Sr2PdGaN (P21/m) | r²SCAN | permittivity at 633 nm (ε1) 3.1 | permittivity at 633 nm (ε2) 2.9
BaGeSi (P-6m2) | r²SCAN | nearest neighbours (Ge–Si) 2.50 Å | nearest neighbours (Ba–Ge) 3.53 Å
Tl₂YPuO₆ (Fm3̄m, #225) | r²SCAN | sizes of spin moments (with spin-orbit coupling, Pu) 1.08 μB
Sc₂NbRu₅Si₂ (P4/mbm, #127) | r²SCAN | quadrupole coupling size (Nb) 12.8 MHz | highest NQR line (Nb) 2.13 MHz | field gradient Vzz (Si) 0.20 ×10²¹ V/m² | field gradient's asymmetry (Si) 0.06
NaLaTi₂O₆ (Pmn2₁, #31) | r2SCAN shifted to the HSE06 gap | onset of direct absorption at 1 per μm 3.84 eV | calculated onset above band gap 0.17 eV | onset of direct absorption at 10 per μm 4.16 eV | direct absorption at 589 nm 0.00 per μm | efficiency of an ideal solar cell 0.5 μm thick by direct absorption 0.2 %
C₈H₁₂BrNO₃ (P1, #1) | r2SCAN+rVV10 shifted to the HSE06 gap | onset of direct absorption at 1 per μm 4.56 eV | calculated onset above band gap 0.02 eV | onset of direct absorption at 10 per μm 4.85 eV | direct absorption at 589 nm 0.00 per μm | efficiency of an ideal solar cell 0.5 μm thick by direct absorption 0.0 %
TiIrSn (Pnma, #62) | r²SCAN | reflectance (450 nm) 51 % | reflectance (550 nm) 53 % | reflectance (633 nm) 54 % | reflectance (650 nm) 53 %
BaNiIn2 (Cmcm) | r²SCAN | colour CIELAB (L*) 72 | colour CIELAB (a*) 1 | colour CIELAB (b*) -3 | colour CIELAB (C*) 3
SrIrSi (P2₁3, #198) | r²SCAN | formation energy -0.79 eV/atom
LaPdAl (P6̄2m, #189) | r²SCAN | colour CIELAB (L*) 80 | colour CIELAB (a*) -6 | colour CIELAB (b*) 8 | colour CIELAB (C*) 11
Sb₄Se₃SI₄ (Pm, #6) | r2SCAN+rVV10 | mean Bader charge (Sb) 1.07 e | mean Bader charge (Se) -0.61 e | mean Bader charge (S) -0.80 e | mean Bader charge (I) -0.41 e
LuTeBr (Pmmn) | r2SCAN+rVV10 | hole mass (along a) 0.22 m_e | hole mass (along b) 0.52 m_e | hole mass (along c) 17 m_e
Sb2Te3 (C2/m) | r2SCAN+rVV10 | mean electron effective mass 0.18 m_e
SrMg₅Au₂ (Immm, #71) | r²SCAN | shear modulus 22.0 GPa | Young's modulus 57.1 GPa | Poisson ratio 0.30 | density 5.28 g/cm³ | hydrostatic bulk modulus 46.6 GPa | universal anisotropy index 0.76
Ba₃Tb₂IrO₉ (P3̄m1, #164) | r²SCAN | mean Bader charge (Ba) 1.59 e | mean Bader charge (Tb) 2.13 e | mean Bader charge (Ir) 2.31 e | mean Bader charge (O) -1.26 e
K₂CaPbCl₆ (P2₁/c, #14) | r2SCAN+rVV10 | electrons per atom (filled shells, K 3p) 6.0 | band centre from the valence band top (filled shells, K 3p) -11.61 eV | electrons per atom (filled shells, Pb 6s) 2.0 | band centre from the valence band top (filled shells, Pb 6s) -5.57 eV | electrons per atom (filled shells, Pb 6p) 1.2 | electrons per atom (filled shells, Cl 3p) 5.7
Sr₃Mg₂Ag₄ (C2/m, #12) | r²SCAN | unscreened plasma energy of free electrons 4.35 eV | least unscreened plasma energy over polarisations 3.13 eV | lowest plasmon 4.28 eV | width of clear window above plasmon 0.00 eV | plasmonic quality −ε1/ε2 at 633 nm 1.4 | sunlight absorbed by an opaque piece 24 %
Pd₃In₈Ga (Pm3̄m, #221) | r²SCAN | plasma frequency 5.94 eV | rms Fermi velocity 9.27 ×10⁵ m/s | resistivity times mean free path 14.0 ×10⁻¹⁶ Ω m²
Ti₄PdZn (P4/mmm, #123) | r²SCAN | interband ε2 (3 eV) 12 | interband ε2 (5 eV) 7.9
RbInIBr (P4/mmm, #123) | r2SCAN+rVV10 | nearest neighbours (In–I) 3.42 Å | nearest neighbours (Rb–Br) 3.42 Å
GdIrGe (Pnma) | r²SCAN | states at Fermi level with spin-orbit coupling 0.39 per eV per atom
CsAlMo₂O₈ (P3̄m1, #164) | HSE06 | calculated least direct gap 5.42 eV | calculated band gap with spin-orbit coupling 5.42 eV
LiGdS₂ (R3̄m, #166) | r²SCAN | mean electron effective mass 0.57 m_e
Zr₂Rh₅GaB₂ (P4/mbm, #127) | r²SCAN | resistivity times mean free path along worst axis 54.9 ×10⁻¹⁶ Ω m²
Ba₂FeS₃ (Pnma, #62) | r2SCAN+rVV10 | hole mass (along c) 7.0 m_e | hole mass (along a) 11 m_e | hole mass (along b) 15 m_e
Y₄CoAl (F4̄3m, #216) | r²SCAN | net magnetic moment 0.00 μB/atom
ZrTiBi (Cmcm, #63) | r²SCAN | magnetisation 0.17 T | spin polarisation at Fermi level 1 %
La₄Ga (P4̄2₁c, #114) | r²SCAN | states at the Fermi level per eV per atom of its element (La 5d) 0.98 | states at the Fermi level per eV per atom of its element (La 4f) 0.10 | states at the Fermi level per eV per atom of its element (Ga 4s) 0.019 | states at the Fermi level per eV per atom of its element (Ga 4p) 0.48
Ag₂Cu₃F₁₀ (C2/m, #12) | r²SCAN | formation energy -1.59 eV/atom
La3Zn8 (Immm) | r²SCAN | resistivity times mean free path along worst axis 25.6 ×10⁻¹⁶ Ω m² | spin polarisation of current 2 %
Rb₂KBiBr₆ (P2₁/c, #14) | r²SCAN | r2SCAN gap without the coupling 3.96 eV
NiIr3Sb8 (P2/m) | r²SCAN | states at Fermi level with spin-orbit coupling 0.30 per eV per atom